Calculated properties

r²SCAN+rVV10 predicts that the band of the antisymmetric Al-C stretch of CH3 bonded to Al (mixed with the rock of CH3 bonded to Al; one mode per cell) at the reacting site after the step Si-H* + AlMe3 → Si-AlMe2* + CH4 on Si(100)-(2×1), with one H on each dimer atom (1.2 nm² cell) (remark: the product may have lower forms) has a harmonic vibrational wavenumber ν̃ of 699 1/cm and a harmonic frequency of the deuterated isotopologue (D replacing H) of 644 1/cm.
rev-vdW-DF2 gives the band of the bend of OH bonded to Si (one mode per cell) at the reacting site before the step Hf-O-H* + SiCl4 → Hf-O-SiCl3* + HCl (earlier: HfCl4 binds at O-H and loses Cl as HCl, then H2O replaces the grafted group's Cl with OH, releasing HCl (three times)) on α-cristobalite SiO2(101) with 4.9 single silanols per nm² (1.6 nm² cell) (remark: such values missed their lab check in r2SCAN+rVV10) a harmonic vibrational wavenumber ν̃ of 1073 1/cm.